Crystal & Space group & experiment & Functional & Result \\
\hline
Ca2MgZn & P4/mmm, no. 123 & - & r2SCAN & average atomic basin volume of calcium from Bader analysis 16.9 Å³; average atomic basin volume of magnesium from Bader analysis 40.3 Å³; average atomic basin volume of zinc from Bader analysis 36.8 Å³ \\
C9H13N4NdO9 & P-1, no. 2 & - & r2SCAN+rVV10 & 45 component of the elastic stiffness tensor in Voigt notation 1.5 GPa; 46 component of the elastic stiffness tensor in Voigt notation 6.1 GPa; 56 component of the elastic stiffness tensor in Voigt notation 1.5 GPa \\
ternary skutterudite Rh2Ge3S3 & R-3, no. 148 & RhGe1.5S1.5 (alloy, skutterudite-type, ordered anions, R-3): density 6.09 g/cm³ (298 K, X-ray density) & r2SCAN & rigidity modulus 76.5 GPa; Young modulus 190 GPa; Poisson ratio (ν) 0.24; density 6.00 g/cm³; incompressibility K 122 GPa; universal anisotropy factor A_U 0.02 \\
CsBiSnTe3 & P2_1/m, no. 11 & - & r2SCAN+rVV10 & energy offset between the first and second valence bands 0.55 eV \\
Sr2BiF & Cmce & - & r2SCAN+rVV10 & V_zz at the Bi nucleus -13.0 ×10²¹ V/m²; EFG asymmetry parameter η at the Bi site 0.09; modulus of the bismuth nuclear quadrupole coupling e²Qq/h 132 MHz; maximum bismuth nuclear quadrupole resonance (NQR) frequency 22.1 MHz; V_zz at the F nucleus -0.77 ×10²¹ V/m²; EFG asymmetry parameter η at the F site 0.65 \\
Hf2TeS6 & C2/m, no. 12 & - & r2SCAN+rVV10 & rigidity modulus 20.6 GPa; Young modulus 51.8 GPa; Poisson ratio (ν) 0.26; density 5.28 g/cm³; incompressibility K 26.3 GPa; universal anisotropy factor A_U 8.9 \\
La3Ru3Al & Cmcm, no. 63 & - & r2SCAN & average atomic basin volume of lanthanum from Bader analysis 22.6 Å³; average atomic basin volume of ruthenium from Bader analysis 25.9 Å³; average atomic basin volume of aluminum from Bader analysis 11.8 Å³ \\
CuFeO3 & R-3, no. 148 & - & r2SCAN+U & K/G 2.27; v_l 7.63 km/s; shear wave velocity 4.02 km/s; Debye velocity 4.49 km/s; Debye temp. 626 K; minimum lattice thermal conductivity 1.9 W/(m K) \\
Mg2RhSi3 & P6_3/mmc, no. 194 & - & r2SCAN & ρλ along the worst axis 61.9 ×10⁻¹⁶ Ω m² \\
RhNbO4 & C2/m, no. 12 & - & r2SCAN & electron density-of-states effective mass 1.4 m_0; effective conduction band density of states (300 K) 4.1e+19 cm⁻³; ΔE to next CB 0.03 eV; effective mass of a hole (m*_h) 0.67 m_0; valence-band density-of-states effective mass 1.6 m_0; valence-band effective DOS at 300 K 5.2e+19 cm⁻³ \\
VNiPt & Pmmn, no. 59 & - & r2SCAN & partial DOS of V 3d states at E_F per eV and V atom 1.09; partial DOS of Ni 3d states at E_F per eV and Ni atom 0.51; partial DOS of Pt 5d states at E_F per eV and Pt atom 0.28 \\
Cs2Sc2ZrSe6 & C2/m, no. 12 & - & r2SCAN+rVV10 & effective mass of electrons along the crystallographic b axis 0.49 m_0; electron effective mass at 6° from the a axis 0.70 m_0; conduction-band effective mass at 6° from the normal to the (001) plane 1.7 m_0 \\
SrMgPdSi2 & I-4m2, no. 119 & - & r2SCAN & V_zz at the Si nucleus -2.35 ×10²¹ V/m²; EFG asymmetry parameter η at the Si site 0.43 \\
Tb2Ni2Al & Immm, no. 71 & - & r2SCAN & volume 18.6 Å³ per atom \\
CrPd & Pnma, no. 62 & - & r2SCAN & formation energy from the elements -0.10 eV/atom \\
NaTaOCl4 & C2, no. 5 & - & r2SCAN+rVV10 & ⟨q_Bader⟩(Na) 0.91 e; ⟨q_Bader⟩(Ta) 2.79 e; ⟨q_Bader⟩(O) -1.18 e; ⟨q_Bader⟩(Cl) -0.63 e \\
YHfZn4 & Pmmm & - & r2SCAN & 11 component of the elastic stiffness tensor in Voigt notation 121 GPa; 12 component of the elastic stiffness tensor in Voigt notation 63.4 GPa; 13 component of the elastic stiffness tensor in Voigt notation 68.0 GPa; 22 component of the elastic stiffness tensor in Voigt notation 202 GPa; 23 component of the elastic stiffness tensor in Voigt notation 48.8 GPa; 33 component of the elastic stiffness tensor in Voigt notation 185 GPa \\
Sr4PbCeO8 & P2/m & - & r2SCAN & E_hull 3 meV atom⁻¹; cohesive energy 5.42 eV/atom; density 6.11 g/cm³; formation enthalpy with spin-orbit coupling -2.785 eV/atom \\
CrRhPt & C2/m & - & r2SCAN & calculated electronic band gap 0.00 eV \\
TlRuCl6 & C2/c & - & r2SCAN+rVV10 & V_zz at the Tl nucleus 3.91 ×10²¹ V/m²; EFG asymmetry parameter η at the Tl site 0.06; V_zz at the Ru nucleus -3.42 ×10²¹ V/m²; EFG asymmetry parameter η at the Ru site 0.30; modulus of the ruthenium nuclear quadrupole coupling e²Qq/h 38.0 MHz; maximum ruthenium nuclear quadrupole resonance (NQR) frequency 11.2 MHz \\
FrAg3O2 & P-3m1, no. 164 & - & r2SCAN + SOC & spin splitting of the valence band 0.00 meV; valence-band spin-splitting coefficient α 0.00 eV Å; conduction-band spin splitting 0.00 meV; SOC-induced spin-splitting parameter α (conduction band) 0.00 eV Å \\
SrTbAl3O7 & Cmm2 & - & r2SCAN & volume 12.9 Å³ per atom \\
La2Pd5Cu5 & Pmmm & - & r2SCAN & partial DOS of La 5d states at E_F per eV and La atom 0.54; partial DOS of La 4f states at E_F per eV and La atom 0.056; partial DOS of Pd 4d states at E_F per eV and Pd atom 0.18; partial DOS of Cu 3d states at E_F per eV and Cu atom 0.089 \\
Mg4GeSi & R-3m & - & r2SCAN & electron density-of-states effective mass 0.59 m_0; effective conduction band density of states (300 K) 1.1e+19 cm⁻³; ΔE to next CB 0.39 eV; effective mass of a hole (m*_h) 0.37 m_0; valence-band density-of-states effective mass 1.8 m_0; valence-band effective DOS at 300 K 6.1e+19 cm⁻³ \\
Cs2B12Br12 & R-3 & - & r2SCAN+rVV10 shifted to the HSE06 gap & direct optical absorption onset E_onset at 1 μm⁻¹ 4.55 eV; calculated onset–gap separation (E_onset − E_gap) 0.66 eV; direct optical absorption onset E_onset at 10 μm⁻¹ 6.38 eV; α_dir(589 nm) 0.00 per μm; photovoltaic efficiency limit of a 0.5 μm film from direct optical transitions 0.0 % \\
BaCaMg & Imma, no. 74 & - & r2SCAN & ρλ along the worst axis 34.2 ×10⁻¹⁶ Ω m²; spin polarisation of the current 3 % \\
NaCaMgFeSi4O12 & C2, no. 5 & - & r2SCAN+U & hole eff. mass (10° from [10−1]) 2.8 m_0; hole effective mass along the b axis 3.9 m_0; hole eff. mass (24° from [101]) 8.8 m_0 \\
Y3ScSn2C & Immm, no. 71 & - & r2SCAN & g(E_F) 0.056 per eV per atom \\
ThCr4Al8 & I4/mmm, no. 139 & - & r2SCAN & calculated E_g (with SOC) 0.00 eV \\
Ca2PdPt4Si3 & P-4m2, no. 115 & - & r2SCAN & imaginary part of the interband dielectric function at 3 eV 8.3; imaginary part of the interband dielectric function at 5 eV 6.8 \\
V3SiS6 & P6_3/mcm, no. 193 & - & r2SCAN & 11 component of the elastic stiffness tensor in Voigt notation 162 GPa; 12 component of the elastic stiffness tensor in Voigt notation 25.9 GPa; 13 component of the elastic stiffness tensor in Voigt notation 28.6 GPa; 33 component of the elastic stiffness tensor in Voigt notation 133 GPa; 44 component of the elastic stiffness tensor in Voigt notation 53.5 GPa \\
KCu2H3P2O8F2 & C2/m, no. 12 & - & r2SCAN & magnetic moment per atom 0.00 μB per atom \\